trigonal indium yttrium aluminum nitride InY2AlN4(11-20) surface (P3m1), film thickness 9.0 Å
functional: PBEsol
specific surface energy: 1.0 J/m^2

monoclinic In-Al compound InAl5(010) surface (C2/m), film thickness 13.6 Å
functional: LDA
remark: doubtful: it includes the strain energy of another functional's geometry
specific surface energy: 1.0 J/m^2

tetragonal strontium scandium vanadium oxide Sr2ScVO6(100) surface (I4/m), film thickness 11.1 Å
functional: LDA
remark: doubtful: it includes the strain energy of another functional's geometry
specific surface energy: 1.3 J/m^2

Zr3Al (Pm-3m), (111) surface, 7.5 Å film
functional: PET-MAD-S 1.6 (machine-learned potential)
specific surface energy: 1.8 J/m^2

B1 indium nitride(001) surface, film thickness 20.9 Å
functional: SevenNet-0 (machine-learned potential)
specific surface energy: 0.2 J/m^2

WSiC2 (P3m1), (11-20) surface, 6.2 Å film
functional: optB86b-vdW
remark: doubtful: it includes the strain energy of another functional's geometry
specific surface energy: 2.3 J/m^2

C38-type manganese aluminum germanide(100) surface, film thickness 3.8 Å
functional: LDA
remark: doubtful: it includes the strain energy of another functional's geometry
specific surface energy: 1.7 J/m^2

B20 nickel monosilicide(001) surface (P213), film thickness 6.8 Å
functional: LDA
specific surface energy: 1.4 J/m^2

In2Al3P5 (Imm2), (100) surface, 8.0 Å film
functional: RPBE+D3(BJ)
remark: doubtful: it includes the strain energy of another functional's geometry
specific surface energy: 1.2 J/m^2

SrAg2Si2 (I4/mmm), (100) surface, 6.5 Å film
functional: LDA
specific surface energy: 1.2 J/m^2

monoclinic SSb2Te2(010) surface (C2/m), film thickness 8.3 Å
functional: PET-OMat-S (machine-learned potential)
remark: doubtful: the cells may differ in a second way, such as a distortion that only some of them made, so their differences needn't come from the stated change
specific surface energy: 0.1 J/m^2

CoNiSi4 (P4/mmm), (101) surface, 6.2 Å film
functional: LDA
remark: doubtful: it includes the strain energy of another functional's geometry
specific surface energy: 1.6 J/m^2

columbite titanium dioxide(010) surface, film thickness 5.6 Å
functional: MACE-MPA-0 (machine-learned potential)
specific surface energy: 0.7 J/m^2
observed: TiO2 (rutile, P42/mnm): mean surface energy 2.2 J/m² (anhydrous surface)

rhombohedral ordered InP0.8Sb0.2(11-20) surface (R3m), film thickness 6.4 Å
functional: PET-OMat-S+D3(BJ) (machine-learned potential)
specific surface energy: 0.7 J/m^2

tetragonal Ag-Ni-Sn compound Ag2NiSn(100) surface (P4/nmm), film thickness 4.2 Å
functional: PBEsol
specific surface energy: 1.1 J/m^2

C40 tungsten disilicide(11-20) surface, film thickness 10.0 Å
functional: LDA
remark: doubtful: it includes the strain energy of another functional's geometry
specific surface energy: 2.4 J/m^2

orthorhombic ordered W0.5Mo0.5(010) surface (Cmmm), film thickness 11.1 Å
functional: EAM (force field)
specific surface energy: 2.4 J/m^2

orthorhombic ordered PtGe0.5Si0.5(100) surface (Pmn21), film thickness 3.7 Å
functional: PBE
specific surface energy: 0.9 J/m^2

cubic calcium sulfate (CaSO4) (F-43m), (110)-oriented surface, film thickness 6.0 Å
functional: PBEsol
specific surface energy: 0.2 J/m^2

YSc2N3 (P-3m1), (10-10) surface, 11.3 Å film
functional: r2SCAN
remark: doubtful: it includes the strain energy of another functional's geometry
specific surface energy: 3.3 J/m^2

trigonal tin dioxide (SnO2) (P3221), (0001)-oriented surface, film thickness 14.6 Å
functional: RPBE+D3
remark: doubtful: it includes the strain energy of another functional's geometry
specific surface energy: 0.8 J/m^2

rhombohedral ordered AlP0.4As0.6(11-20) surface (R3m), film thickness 4.0 Å
functional: PBE
specific surface energy: 0.6 J/m^2

PdNiGeSi (Pmn21), (100) surface, 7.0 Å film
functional: MACE-MPA-0 (machine-learned potential)
specific surface energy: 1.3 J/m^2

orthorhombic Au-Ag compound AuAg(010) surface (Pmmn), film thickness 8.1 Å
functional: PBE+D3(BJ)
remark: doubtful: it includes the strain energy of another functional's geometry
specific surface energy: 1.5 J/m^2

rock-salt silver chloride(001) surface (Fm-3m), film thickness 16.3 Å
functional: PET-OMAD-S (machine-learned potential)
specific surface energy: 0.2 J/m^2

stishovite (SiO2) (P42/mnm), (001) surface, 4.0 Å film
functional: PBEsol+D3
remark: doubtful: it includes the strain energy of another functional's geometry
specific surface energy: 3.6 J/m^2
observed: SiO2 (amorphous): mean surface energy 0.26 J/m² (296 K, total surface energy, anhydrous, heat of solution)

Heusler GaLiPd2(110) surface, film thickness 8.4 Å
functional: PBEsol
specific surface energy: 1.3 J/m^2

MnP-type platinum silicide(100) surface, film thickness 8.4 Å
functional: PBEsol
specific surface energy: 1.8 J/m^2

rutile CrO2 (P42/mnm), (100) surface, 6.6 Å film
functional: MACE-MPA-0 (machine-learned potential)
specific surface energy: 0.9 J/m^2

L12 Fe3Ge(111) surface, film thickness 8.3 Å
functional: PBE
remark: doubtful: it includes the strain energy of another functional's geometry
specific surface energy: 1.5 J/m^2

orthorhombic HgSeTe2Zn2(100) surface (Imm2), film thickness 6.4 Å
functional: PBEsol
specific surface energy: 0.3 J/m^2

rhombohedral ordered KCl0.5Br0.5(10-10) surface (R-3m), film thickness 6.4 Å
functional: MACE-MPA-0 (machine-learned potential)
specific surface energy: 0.3 J/m^2